Sc2LiNaS4 in P3m1, at 16 GPa by DFT-r2SCAN -> volume 16.0 Å³/atom
Zn5MgS3Te3 in P3m1, -0.75% uniaxial strain along [11-20] by PET-OMAD-S+D3(BJ) (machine-learned potential) -> volume 23.2 Å³/atom